Computed values

germanium telluride [#138] by r2SCAN meta-GGA -> calculated minimum direct band gap 0.82 eV
silicon [#12] by r2SCAN meta-GGA -> average surface energy of the equilibrium crystal shape 0.73 J m-2, fraction of the Wulff shape covered by the predominant {hkl} family 65 %, degree of flatness of the equilibrium particle shape 3.44, equilibrium crystal shape (ECS) elongation 1.04, sphericity of the Wulff shape 0.70, formation energy of a 5 nm nanoparticle 0.263 eV atom⁻¹ [observed: Si (Fd-3m): surface energy = 1.23 J/m² ({111} implied)]
AlAsSe [#6] by DD-r2SCANH with spin-orbit coupling -> calculated bandgap energy 2.02 eV
LiAlSi2N4 [Pc] by r2SCAN meta-GGA -> volume 9.7 Å³ per atom
Ca3Lu4O9 [#12] by a learned potential, on a structure that the potential relaxed and DFT didn't -> volume of the MLFF-optimized structure without DFT optimization 13.37 Å³ per atom, MLIP formation energy (MLIP-relaxed structure, no DFT relaxation) -3.704 eV atom⁻¹, ΔE_MLIP vs. competing phases (MLIP-relaxed, not DFT-relaxed) 36 meV per atom
Ba2O8Sn3 [#12] by DD-r2SCANH with spin-orbit coupling -> calculated bandgap energy 5.20 eV
GeS3Sc6(100) [#11] by r2SCAN+rVV10 -> vacuum work function 2.98 eV
RbAuO2 [Cmcm] by evGW0 from r2SCAN -> lowest direct quasiparticle bandgap at the evGW₀ level 4.98 eV
Ga2O8SbTa [#7] by HSE06 hybrid DFT -> calculated minimum direct band gap 4.03 eV, calculated band gap including spin-orbit coupling 4.04 eV
Al2FeOsTa2 [#11] by r2SCAN meta-GGA -> √⟨v_F²⟩ 3.20 10⁵ m/s, plasma frequency along the a axis 3.03 eV, ωp (E ∥ b) 2.80 eV, ħω_p,c 3.65 eV
Sn2O2Br [I4/mmm] by r2SCAN+rVV10 -> density 6.37 g cm⁻³, decomposition energy (negative if stable) 163 meV per atom, crystal binding energy relative to isolated atoms 4.08 eV atom⁻¹, electronic DOS g(EF) 0.36 per eV per atom
Hf16Al31 [Amm2], no spin by r2SCAN meta-GGA -> density 7.52 g cm⁻³, crystal binding energy relative to isolated atoms 5.02 eV atom⁻¹, electronic DOS g(EF) 0.441 per eV per atom
Mg2S4TeZn3 [#4] by r2SCAN meta-GGA -> E_f -1.14 eV atom⁻¹
AlTe3(0001) [#164] by r2SCAN+D4 -> surface energy σ 0.10 J m-2
ordered Ba0.5Sr0.5Te [#166] by r2SCAN+rVV10 -> shear modulus 21 GPa, modulus of elasticity in tension 51 GPa
AgAuO4Sc2 [#187] by r2SCAN meta-GGA -> volume 13.8 Å³ per atom
C3Mo2Zr [#194] by r2SCAN meta-GGA -> E_f -0.41 eV atom⁻¹
Si3TeTi5 [#15] by r2SCAN meta-GGA -> volume 16.3 Å³ per atom
BMoRe2 [#63], compare: mixture by DFT-LDA -> LDA-calculated energy gap 0.00 eV
Ca4O20Tc5 [#88] by r2SCAN meta-GGA -> bulk modulus 49 GPa
ordered In0.5Ga0.5P [#112] by r2SCAN meta-GGA -> E_f -0.43 eV atom⁻¹
As16Ga14MnSi(110) [#8] by r2SCAN meta-GGA -> surface energy σ 0.70 J m-2
Al3CoO6 [#146] by r2SCAN meta-GGA -> total magnetic moment per atom 0.00 μ_B/atom
AlSiY2 [#11] by DFT (PBEsol) -> E_f -0.71 eV atom⁻¹